Calculated properties

## gas-phase reaction Hf(CH3)2Cp2 + SiH(NH2)3 → HfH(CH3)Cp2 + Si(CH3)(NH2)3, second reactant: a molecular model of a hydride on nitride; surface modeled: silicon nitride
ωB97X-D3(BJ) results
d(Hf–H) of the new bond in the first product: 1.86 Å
MBO of the newly formed Hf–H bond in product 1: 0.96
Hirshfeld partial charge on the Hf atom of the first product: 0.47 e
distance between the newly bonded Si and C atoms in the second product: 1.87 Å
Mayer bond order of the new Si-C bond in the second product: 1.12
Hirshfeld charge on Si in the second product: 0.45 e

## gas-phase DEA channel Pt(C2H4)(CO)3 + e⁻ → Pt(C2H4)(CO)2⁻ + CO
ωB97M-V//ωB97X-D3(BJ) results
remark: not checked against measurements
thermochemical threshold at 0 K: -0.17 eV

## gaseous AlCl(OSiMe3), name: chloro(trimethylsiloxo)aluminium
ωB97M-V without VV10//ωB97X-D3(BJ) results
molecular dipole moment: 1.25 D

## cubic tantalum monocarbide (Fm-3m, #225), Mo diffusing interstitially
optB86b-vdW on r2SCAN geometries results
remark: not checked against measurements
migration barrier in all three dimensions: 0.53 eV
formation energy of the highest transition state for Mo migration, referenced to bulk Mo: 11.16 eV

## amorphous InGaZnO4, O atom (bonded to 1 In, 1 Ga and 1 Zn; 2.95 Å from the defect) at interstitial H (charge +1; as a hydroxyl; nearest metals Zn at 2.3 Å, Zn at 2.4 Å, Zn at 2.5 Å, In at 2.5 Å and In at 2.7 Å)
HSE06 on r2SCAN geometries results
remark: such values missed their lab check; a learned potential made the glass
electric quadrupole coupling constant C_Q of the O-17 nucleus: 4.56 MHz

## the reaction RhCp(CO)* → Rh(Cp)* + CO* on Al/Rh-terminated RhAl(110)
rev-vdW-DF2 results
remark: this method missed its lab check
E_TS − E_IS, with the adsorbed reactant as initial state: 0.50 eV

## 2×1-reconstructed Si(001) with rebonded SB steps and no spectator adsorbates, reaction H* + H* → H2(g) (recombinative desorption) at the two atoms of the upper terrace's last dimer (Si-H and Si-H), slab model with a 4.73 nm² lateral cell
r2SCAN+rVV10 results
remark: other bonds change too; the steps were kept buckled, though a level form with spins is lower in some methods
difference in zero-point energy between the separated products and the reactant state (products minus reactant): -0.16 eV

## α-cristobalite SiO2(101) surface with 4.9 single silanol groups per nm², Cl atom (in Cl3GaHHfO2; bonded to Hf; one of 3 alike) of the adsorbed product of the step Ga-O-H* + HfCl4 → Ga-O-HfCl3* + HCl (earlier: GaMe3 binds at O-H and loses Me as CH4, then H2O replaces the grafted group's Me with OH, releasing CH4 (twice)), 0.61 nm⁻² coverage
HSE06 ΔSCF on r2SCAN+rVV10 geometries results
remark: its lab check passed, but had no case like this; the product may have lower forms
Cl 2p3/2 BE (vs. E_vac of the adsorbate-free surface, one-point calibration to experiment): 204.35 eV